Calculated properties

compound  symmetry  case  theory  remark  isotropic component of the ¹⁷⁷Hf hyperfine tensor [MHz]  ¹⁷⁷Hf dipolar HFC A_dip (A∥ = A_iso + 2A_dip) [MHz]
monoclinic HfO2  #14  vanadium substituting for Hf, charge -1, spin 1, about C1 symmetry, nucleus: Hf with 7 O at 2.07 to 2.26 Å, 3.39 Å from the atom with the most spin, mean of 2 alike  r2SCAN on HSE06 geometries  hardly checked against measurements for such a metal; the isotropic part lacks core polarization  3.65  0.16